Simulation summary

Crystal; Space group; Method; Result
monoclinic As2La6P3Sb; C2/m, no. 12; r2SCAN+rVV10; "occupied Sb 5p band center relative to the Fermi level -1.41 eV; per-atom electron population of the occupied As(4s) states 1.6; occupied As 4s band center relative to the Fermi level -9.55 eV; per-atom electron population of the occupied As(4p) states 3.9; occupied As 4p band center relative to the Fermi level -1.53 eV; per-atom electron population of the occupied P(3p) states 4.0"
rhombohedral Eu6O12Re; R-3, no. 148; HSE06; calculated Eg (direct) 0.78 eV